Simulation summary

Crystal & Space group & Functional & ion-clamped dielectric constant (r²SCAN) \\
\hline
KTl₂LaS₃ (potassium thallium lanthanum sulfide) & P2₁/m & r²SCAN & 5.63 \\